Calculations on Y₂MgTe₄ (P-6m2, hexagonal) with MACE-MPA-0 (machine-learned potential) yield a volume of 41 A^3/atom.
Calculations on half-Heusler BiNiLu (-1% biaxial strain parallel to (001)) with MACE-MPA-0+D3(BJ) (machine-learned potential) yield a strain energy per atom of 2.730 meV per atom and a mean in-plane stress σ∥ (positive = tensile) of -2.126 GPa.
With DFT (PBE), we obtain for La₄N₂O₃ (P-6m2, hexagonal) (remark: doubtful: the gap is so narrow that the bands may be crossed or inverted) a computed band gap Eg of 0.1 eV.
With DFT (PBEsol), we obtain for AlIn₅N₆ (P-4m2, tetragonal) (+1.5% biaxial strain parallel to (001)) a strain energy per atom of 2.712 meV per atom and a mean in-plane stress σ∥ (positive = tensile) of 2.108 GPa.
Calculations on VTi₂HfO₈ (P-4m2, tetragonal) with DFT (PBEsol) yield a volume of 12 A^3/atom.
With DFT (PBEsol), we obtain for Ta₂Sc₃N₃O₄ (I-4m2, tetragonal) an enthalpy of formation of -2.1 eV/atom.
With PET-OMAD-S (machine-learned potential), we obtain for WMo2C3 (P-6m2) a C44 of 229.7 GPa, a ν (Hill average) of 0.227, a vL (polycrystal) of 7.567 km/s, a vt (polycrystal) of 4.499 km/s and a θD^el of 683.5 K.
Calculations on SnGe4SiN8 (C2/m) (+1.2% biaxial strain in the (010) plane) with DFT (PBE) yield a volume of 11 A^3/atom.
Calculations on WHfN₂ (P-6, hexagonal) (+0.8% biaxial strain parallel to (0001)) with DFT (PBE) yield a DOS within ~0.4 eV of EF of 0.164 states/eV per atom, a strain energy per atom of 2.737 meV per atom and a mean in-plane stress σ∥ (positive = tensile) of 4.745 GPa.
With DFT-LDA, we obtain for Ga₂InSb₃ (P3m1, trigonal) (remark: without LO-TO splitting) a top zone-centre optical mode of 217 cm-1.
With MACE-MPA-0 (machine-learned potential), we obtain for CuCoSi₂ (Pmc2₁, orthorhombic) (+2% (001) biaxial strain, out-of-plane dimension fixed) a strain energy per atom of 8.319 meV per atom and a mean in-plane stress σ∥ (positive = tensile) of 5.060 GPa.
Calculations on CuInS2 (R-3m) with SevenNet-l3i5 (machine-learned potential) yield a C11 of 107.3 GPa, a C12 of 70.94 GPa, a C13 of 59.94 GPa, a C33 of 123.3 GPa and a C44 of -1.70 GPa.